Ni₂Pd₅Al intermetallic in Pbam by r2SCAN => N(E_F) 0.56 per eV per atom